Calculated properties

## Bi4AgS7 in Cm
r2SCAN+rVV10 results
electronic density of states at the Fermi level N(E_F): 0.36 per eV per atom